Computed values

| formula | space group | system | theory | remark | result |
|---|---|---|---|---|---|
| barium metatantalate (BaTa2O6) | P-31m | neutral barium vacancy, Ba-rich | r2SCAN | - | defect formation energy (no ionic relaxation) 12.67 eV |
| BeB2C2 | Pmmn | (231) facet, terminated by BeB4 over BeC4 and BeB4 | r2SCAN | - | offset of occupied surface levels above the VB edge 0.88 eV; azimuthally averaged tensile surface stress -0.5 N/m |
| Tm2Mo3Si4 | P2_1/c | (001) facet, terminated by Tm over 2 Si | r2SCAN | - | work function 3.57 eV |
| pre-perovskite PTO | - | lead vacancy | r2SCAN with HSE06 band edges | further charges may be stable | transition level ε(+/2−) measured from the VBM 0.82 eV; transition level ε(+/2−) measured down from the CBM 2.69 eV |
| BaCu2Si | R-3m | (10-11) facet, terminated by Cu over Ba | r2SCAN | - | work function 2.94 eV |
| La5AuSe4 | Immm | (001) surface, ending in half a plane of LaSe over LaSe, LaSe and LaSe | r2SCAN+rVV10 | - | work function 2.22 eV |
| Ni2Ge | Pnma | (001) surface, ending in Ni over Ge | r2SCAN | - | work function 4.55 eV |
| indium manganite (MnInO3) | P6_3/mmc | (10-10) facet, terminated by MnO2 over In2O2, from the bulk band edges | r2SCAN+U | - | conduction band minimum below the vacuum level 4.11 eV |